Calculated properties

When CdHg<sub>5</sub>S<sub>3</sub>Se<sub>3</sub> [P3m1] is calculated with Stillinger-Weber (force field), the atomic volume is 26.5 Å3/atom.
When O<sub>8</sub>TiZr<sub>3</sub> [P-43m] is calculated with WC (remark: doubtful), the harmonic mean of the directional hole effective masses is 2.315 m_0.